First-principles data

## AlTi$_{4}$C$_{2}$Te (space group P$\bar{6}$m2, No. 187), with the lattice vectors of Ti$_{4}$AlC$_{2}$Se
LDA results
density of states within about 0.2 eV of the Fermi level: 0.287 states/eV per atom

## Yb-Ru-In compound YbRuIn$_{2}$ (space group Cmcm, No. 63), with the lattice vectors of YbNiIn$_{2}$
HSE06 results
density of states within about 0.2 eV of the Fermi level: 0.567 states/eV per atom